Calculated properties

| compound | space group | case | functional | remark | result |
|---|---|---|---|---|---|
| the reactant complex of the gas-phase ligand exchange Ru(CH3)F4 + Al(CH3)3 → Ru(CH3)2F3 + Al(CH3)2F | - | quartet | ωB97X-D3(BJ) | - | separation of the aluminum and fluorine atoms between which the reaction forms a bond 1.74 Å; Al-F MBO (bond formed on reaction) 0.73 |
| GaAl3P4 | P-43m | Na on Ga's site, an ordered alloy, with the pure elements as reservoirs | rev-vdW-DF2 with HSE06 band edges | not checked against measurements | formation energy (E<sub>F</sub> = E<sub>g</sub>/2) 2.66 eV; most stable charge state with the Fermi level at midgap -2 e |